First-principles data

Crystal & System & Method & Remark & Ni 2p3/2 binding energy shift relative to the substrate peak [eV] \\
\hline
bare NiSi(010), in the setting Pnma, whose b is the shortest axis & surface Ni atom (bonded to 4 Si, and to C and Al of the adsorbate; 0.2 Å above the adsorbate-free surface's top heavy atom) beside reacted AlEt3 (split into C4H10Al (on Ni) and C2H5 (on Si)), coverage 0.89 per nm² & RPBE ΔSCF on r²SCAN+rVV10 geometries & its lab check passed, but had no case like this; the thin slab distorts; the surface is metastable, as it has a lower form; other products may be lower & -0.51 \\